CO$_{2}$* on CO-precovered Ir(111), 3.9 CO nm⁻², lateral cell area: 1.03 nm²; rev-vdW-DF2 (remark: this method missed its lab check on clean surfaces); adsorption energy (negative if bound): -0.18 eV; change in adsorption energy from the clean surface (positive if weaker): -0.01 eV
Ru(acac)3 adsorbed on Ru(10-15) precovered with 8.9 H per nm², 1.69 nm² cell, acac: acetylacetonate; optB88-vdW//rev-vdW-DF2 (remark: the same calculation in rev-vdW-DF2 missed its lab check on clean surfaces); adsorption energy (negative if bound): -3.49 eV; change in adsorption energy from the clean surface (positive if weaker): 2.14 eV
BF$_{3}$ on a GaN(0001) slab with NH$_{2}$ on three out of four top Ga atoms and NH$_{3}$ on the others, molecularly adsorbed at 0.95 per nm²; HSE06-D3//r2SCAN+rVV10 (remark: not checked against measurements; the slab has an unscreened polarization field); adsorption energy (negative if bound): -1.15 eV
Ni(EtCp)2 adsorbed on Ni/Si-terminated NiSi(111) precovered with 1.3 (EtCp) per nm², lateral cell area: 1.54 nm²; r2SCAN+rVV10//rev-vdW-DF2 (remark: the same calculation in rev-vdW-DF2 missed its lab check on clean surfaces); adsorption energy (negative if bound): -1.89 eV; change in adsorption energy from the clean surface (positive if weaker): 0.14 eV
SiMe4 adsorbed on hydroxylated bixbyite In2O3(111), with 3.4 bridging OH per nm², molecularly adsorbed at 0.56 per nm²; ωB97M-V//r2SCAN+rVV10 (remark: not checked against measurements); adsorption energy (negative if bound): -0.62 eV
CH3CHO adsorbed on Ni(111); optB88-vdW//rev-vdW-DF2 (remark: the same calculation in rev-vdW-DF2 missed its lab check); adsorption energy (negative if bound): -0.90 eV; formation energy (against CH4(g), H2O(g) and H2(g)): 1.59 eV
SiH2I2 adsorbed on bare β-Si3N4(0001), coverage 0.67 per nm², intact; HSE06-D3//r2SCAN+rVV10 (remark: not checked against measurements; the surface is metastable, as it has a lower form; at best metastable, as a reacted form is lower in r2SCAN+rVV10); adsorption energy (negative if bound): -1.84 eV
HCl on Si-terminated NbSi$_{2}$(10$\bar{1}$2) with a preadsorbed SiCl density of 3.9 × 10¹⁴ cm⁻², lateral cell area: 1.53 nm²; r2SCAN+rVV10//rev-vdW-DF2 (remark: the same calculation in rev-vdW-DF2 missed its lab check on clean surfaces); adsorption energy (negative if bound): -0.29 eV; change in adsorption energy from the clean surface (positive if weaker): -0.07 eV